| Crystal | System | Theory | Remark | Ec(0.25 of K→H) − E_CBM in the undoped host [eV] | Change in the conduction valley energy at 0.25 of the K→H path relative to the band edge due to doping [eV] | Depth of the valence valley at K below the valence band edge in the undoped host [eV] | Δ(E_VBM − E_K) of the valence valley at K on doping [eV] |
|---|---|---|---|---|---|---|---|
| 2H-MoSe2 (P63/mmc) with Cl on 1.56% of the Se sites (5.0×10²⁰ cm⁻³) | bulk layered crystal, periodic array of neutral dopants, at the undoped r2SCAN+rVV10 lattice, site symmetry 3m, no spin-orbit coupling | r²SCAN on r²SCAN+rVV10 geometries | not checked against measurements; another form is close in energy, and other methods may prefer it | 0.179 | 0.065 | 0.323 | -0.007 |